Calculated properties

| formula | system | method | remark | quadrupole coupling C_Q of ⁶⁷Zn [MHz] |
|---|---|---|---|---|
| low-density a-InGaZnO4 (ρ = 4.75 g/cm³) | Zn atom (bonded to 5 O at 1.94 to 2.18 Å), defect-free quenched configuration #3 | r²SCAN with semicore states | such values missed their lab check; a learned potential made the glass; the sign means little, as η is near 1 | 8.8 |